| compound | space group | case | theory | maximum power factor per unit relaxation time (PF/τ) for Seebeck magnitudes ≥ 100 μV/K at 300 K [×10¹⁰ W/(m K² s)] |
|---|---|---|---|---|
| Ba3SrGe2 | Ibam | holes | HSE06 with spin–orbit coupling | 6.2 |